Simulation summary

Li3CrFe2O6 in No. 12 by PBE+U -> maximum spin magnetic moment on a single atom 4.270 μ_B
HgMn6VO12 in No. 2 by PBE+U -> maximum spin magnetic moment on a single atom 3.980 μ_B